Q: What does PBE give for the (101) surface of rutile germanium dioxide (No. 136) (film 4.8 angstroms in thickness)?
A: The IP is 8.94 eV.

Q: What does PET-OMAD-S (machine-learned potential) give for trigonal Al₂InAs₃ (No. 156)?
A: The atomic volume is 24.6 Å3/atom.

Q: What does PBE give for the (112̄0) surface of trigonal In₂PSb (No. 156) (film 8.7 angstroms in thickness)?
A: The IP is 4.93 eV.

Q: What does optB86b-vdW give for a neutral indium vacancy (VIn) in CuPt-ordered GaInAs₂ (28-atom supercell) (remark: doubtful)?
A: The total spin moment ms of the cell is 0.004 Bohr magnetons and the highest spin moment of any atom is 0.001 Bohr magnetons.

Task: estimate the MACE-MPA-0 (machine-learned potential) result for rhombohedral AlScY₂O₆ (No. 146).
Answer: K0 163 GPa

Q: What does r²SCAN give for tetragonal ditungsten boride (No. 140)?
A: The DOS near EF (about ±0.4 eV) is 0.505 states/eV per atom.

Q: What does r²SCAN give for a two-dimensional structure of monoclinic Ga₄TeSe₃ (No. 8) (1L) (remark: doubtful)?
A: The electron affinity χ is 3.79 eV.

Q: What does PBEsol give for neutral antisite iron on the nickel sublattice (FeNi) in hexagonal NiFeP (No. 189) (27-atom host supercell, chemical potentials taken from the elemental phases)?
A: The E_f is -0.01 eV.